{"formula": "In2O2(CN2)", "sg": "P2/m", "xc": "r2SCAN", "volume [Å^3/atom]": 14.5}
{"formula": "BaCa(CO3)2", "sg": "R-3c", "xc": "PBE0", "computed direct gap E_g^dir [eV]": 7.43, "crystal density [g/cm³]": 3.44, "lab value": "BaCa(CO3)2 (alstonite): density 3.67 g/cm³ (calculated from X-ray cell)"}
{"formula": "BaAs2", "sg": "Pc", "xc": "r2SCAN+rVV10", "energy released on O2 uptake [eV per molecule]": 6.48, "O2 uptake by weight in the first reaction step [%]": 4.8}
{"formula": "rhombohedral BiFeO3", "xc": "PBE+U", "computed band-gap energy [eV]": 2.08}
{"formula": "CrVO4", "sg": "Pna21", "xc": "r2SCAN+U", "formation energy from the elements [eV per atom]": -2.32}
{"formula": "Sr3FeOsO7", "sg": "I4mm", "xc": "r2SCAN+U", "formation energy from the elements [eV per atom]": -2.41}
{"formula": "LiFe2VO6", "sg": "R3", "xc": "r2SCAN+U", "formation energy from the elements [eV per atom]": -2.00}
{"formula": "Y(BH4)Br2", "sg": "I222", "xc": "G0W0 with the Bethe-Salpeter equation (from r2SCAN)", "remark": "estimated for the indirect exciton, with the direct one at 5.00 eV", "computed optical bandgap at the G0W0/BSE level [eV]": 4.78}
{"formula": "Ba2MnTiO6", "sg": "R-3m", "xc": "r2SCAN+U", "computed direct gap E_g^dir [eV]": 1.97}
{"formula": "KCaP", "sg": "P-6m2", "case": "no spin", "xc": "r2SCAN", "crystal density [g/cm³]": 1.78, "energy of cohesion [eV per atom]": 2.80}
{"formula": "rock-salt CdTe", "sg": "Fm-3m", "xc": "r2SCAN", "formation energy from the elements [eV per atom]": -0.40, "lab value": "CdTe (F-43m): formation enthalpy -92 kJ/mol, or -0.477 eV/atom (298 K)"}
{"formula": "TlFeCl3", "sg": "C2/c", "xc": "r2SCAN+U+rVV10", "maximum on-site magnetic moment [μB]": 3.58, "saturation magnetization [T]": 0.00, "energy of the lowest non-ferromagnetic order relative to the ferromagnetic state [meV per magnetic atom]": -2}
{"formula": "BaS", "sg": "Pm-3m", "xc": "r2SCAN+rVV10", "formation energy from the elements [eV per atom]": -2.29, "lab value": "BaS (Fm-3m): formation enthalpy -460 kJ/mol (298 K)"}
{"formula": "Mn2SiN3", "sg": "Cc", "xc": "r2SCAN", "magnetic moment [Bohr magnetons per atom]": 0.00}
{"formula": "Sb2O2(SO4)", "sg": "P21212", "xc": "PBE", "crystal density [g/cm³]": 3.93, "decomposition energy ΔE_d (compound minus competing phases) [meV per atom]": -2, "energy of cohesion [eV per atom]": 4.33, "lab value": "Sb2O2(SO4) (phase not stated): density 4.9 g/cm³"}
{"formula": "Rb5Au3O2", "sg": "Pbam", "xc": "PBE", "crystal density [g/cm³]": 5.49, "decomposition energy ΔE_d (compound minus competing phases) [meV per atom]": -7, "energy of cohesion [eV per atom]": 2.65}
{"formula": "LaRuSiH", "sg": "P4/nmm", "xc": "r2SCAN", "volume [Å^3/atom]": 17.1}
{"formula": "CsRbPa2Se6", "sg": "P4/mmm", "xc": "HSE06", "computed band-gap energy [eV]": 1.56}
{"formula": "ThIBr", "sg": "P63/mmc", "xc": "r2SCAN+rVV10", "crystal density [g/cm³]": 7.30, "decomposition energy ΔE_d (compound minus competing phases) [meV per atom]": 16, "energy of cohesion [eV per atom]": 4.53, "total DOS at the Fermi energy [per eV per atom]": 0.31}
{"formula": "La3Fe2Ta2O12", "sg": "P1", "xc": "PBE", "computed band-gap energy [eV]": 0.00}
{"formula": "KMn2SbSe", "sg": "I4mm", "xc": "r2SCAN+rVV10", "maximum on-site magnetic moment [μB]": 4.05, "saturation magnetization [T]": 0.00, "energy of the lowest non-ferromagnetic order relative to the ferromagnetic state [meV per magnetic atom]": -390}
{"formula": "TiIF3", "sg": "P4/nmm", "xc": "r2SCAN+D4", "magnetic moment [Bohr magnetons per atom]": 0.00}
{"formula": "AsF3", "sg": "P213", "xc": "r2SCAN+D4", "crystal density [g/cm³]": 2.96, "decomposition energy ΔE_d (compound minus competing phases) [meV per atom]": 30}
{"formula": "CrHf(BO3)2", "sg": "P-1", "xc": "PBE", "maximum on-site magnetic moment [μB]": 3.13, "saturation magnetization [T]": 0.00, "energy of the lowest non-ferromagnetic order relative to the ferromagnetic state [meV per magnetic atom]": -2}